Simulation summary

When a Fe interstitial defect in β-Si$_3$N$_4$ (P6$_3$/m) (charge +2, spin 2, about Ci symmetry, nucleus: Fe with 6 N at 2.38 Å, part of the defect and with the most spin) is calculated with HSE06 hybrid DFT (remark: transition-metal guests' couplings missed their lab check; the orbital term is left out, and may be large), the A$_{iso}$(⁵⁷Fe) is -16.2 MHz and the axial component T of the ⁵⁷Fe hyperfine tensor (A∥ = a$_{iso}$ + 2T) is 5.78 MHz.
We ran DD-PBE0 on HSE06 geometries on a Fe-on-Al substitution in sapphire (Al$_2$O$_3$) (charge +1, spin 1, about C1 symmetry, nucleus: Fe with 6 O at 1.84 to 1.92 Å, part of the defect and with the most spin) (remark: transition-metal guests' couplings missed their lab check; the orbital term is left out, and may be large) and found that its A$_{iso}$(⁵⁷Fe) is -14.5 MHz and its axial component T of the ⁵⁷Fe hyperfine tensor (A∥ = a$_{iso}$ + 2T) is 13.2 MHz.
When a complex of a H interstitial defect and a Fe-on-Ga substitution in monoclinic Ga$_2$O$_3$ (charge +1, spin 5/2, on the Ga site with 6 O at a mean 2.00 Å, about Cs symmetry, nucleus: Fe with 6 O at 1.92 to 2.16 Å, part of the defect and with the most spin) is calculated with DD-PBE0 on HSE06 geometries (remark: transition-metal guests' couplings missed their lab check; the orbital term is left out, and may be large), the A$_{iso}$(⁵⁷Fe) is -20.4 MHz and the axial component T of the ⁵⁷Fe hyperfine tensor (A∥ = a$_{iso}$ + 2T) is -0.13 MHz.
When a complex of a N vacancy and a Fe-on-Ga substitution in GaN (charge 0, spin 2, about Cs symmetry, nucleus: Fe with 3 N at 1.99 to 2.03 Å, part of the defect and with the most spin) is calculated with DD-PBE0 on HSE06 geometries (remark: transition-metal guests' couplings missed their lab check; the orbital term is left out, and may be large), the A$_{iso}$(⁵⁷Fe) is -10.4 MHz and the axial component T of the ⁵⁷Fe hyperfine tensor (A∥ = a$_{iso}$ + 2T) is 5.34 MHz.
When Fe on Zr's site in monoclinic ZrO2 (P21/c) (charge -1, spin 5/2, about C1 symmetry, nucleus: Fe with 6 O at 1.96 to 2.34 Å, part of the defect and with the most spin) is calculated with HSE06 hybrid DFT (remark: transition-metal guests' couplings missed their lab check; the orbital term is left out, and may be large), the A$_{iso}$(⁵⁷Fe) is -21.2 MHz and the axial component T of the ⁵⁷Fe hyperfine tensor (A∥ = a$_{iso}$ + 2T) is 0.11 MHz.
When a complex of a H interstitial defect and a Fe interstitial defect in Si (charge 0, spin 3/2, about Cs symmetry, nucleus: Fe with 9 Si at 2.39 to 2.88 Å, part of the defect and with the most spin) is calculated with r²SCAN on HSE06 geometries (remark: transition-metal guests' couplings missed their lab check; the orbital term is left out, and may be large), the A$_{iso}$(⁵⁷Fe) is -9.08 MHz and the axial component T of the ⁵⁷Fe hyperfine tensor (A∥ = a$_{iso}$ + 2T) is -1.92 MHz.
We ran DD-PBE0 on HSE06 geometries on a Fe-on-Si substitution in α-quartz SiO$_2$ (charge -1, spin 5/2, about C2 symmetry, nucleus: Fe with 4 O at 1.83 to 1.84 Å, part of the defect and with the most spin) (remark: transition-metal guests' couplings missed their lab check; the orbital term is left out, and may be large) and found that its A$_{iso}$(⁵⁷Fe) is -21.9 MHz and its axial component T of the ⁵⁷Fe hyperfine tensor (A∥ = a$_{iso}$ + 2T) is -0.06 MHz.
When a Fe interstitial defect in monoclinic HfO$_2$ (charge +2, spin 2, about Ci symmetry, nucleus: Fe with 4 O at 1.94 to 1.98 Å and 2 Hf at 2.54 Å, part of the defect and with the most spin) is calculated with HSE06 hybrid DFT (remark: transition-metal guests' couplings missed their lab check; the orbital term is left out, and may be large), the A$_{iso}$(⁵⁷Fe) is -12.5 MHz and the axial component T of the ⁵⁷Fe hyperfine tensor (A∥ = a$_{iso}$ + 2T) is -5.27 MHz.